According to r2SCAN+rVV10, Cu9Sc5Se12 in Cm (temperature: 300) has a largest eigenvalue of κ_lat (r2SCAN, phonon BTE, T = 300 K) of 1.05 W m-1 K-1, an isotropic average of the lattice thermal conductivity tensor at 300 K without isotopic disorder (phonon Boltzmann equation, r2SCAN meta-GGA) of 0.98 W m-1 K-1, a four-phonon scattering fraction for heat-carrying modes at 300 K from the Boltzmann transport equation with r2SCAN of 21.5 %, a cutoff MFP giving half of the total lattice thermal conductivity at 300 K by the BTE with the r2SCAN meta-GGA of 20.2 nm, a BTE-calculated LTC along the a axis at 300 K using r2SCAN of 1.05 W m-1 K-1 and a κ_lat,b (300 K, BTE, r2SCAN) of 0.99 W m-1 K-1.
At the r²SCAN level, NaBa₂CaHf₃TaO₁₂ in P1, No. 1 (temperature: 300) shows a largest eigenvalue of κ_lat (r2SCAN, phonon BTE, T = 300 K) of 1.88 W m-1 K-1, an isotropic average of the lattice thermal conductivity tensor at 300 K without isotopic disorder (phonon Boltzmann equation, r2SCAN meta-GGA) of 1.79 W m-1 K-1, a four-phonon scattering fraction for heat-carrying modes at 300 K from the Boltzmann transport equation with r2SCAN of 21.4 %, a cutoff MFP giving half of the total lattice thermal conductivity at 300 K by the BTE with the r2SCAN meta-GGA of 2.0 nm, a BTE-calculated LTC along the a axis at 300 K using r2SCAN of 1.65 W m-1 K-1 and a κ_lat,b (300 K, BTE, r2SCAN) of 1.87 W m-1 K-1.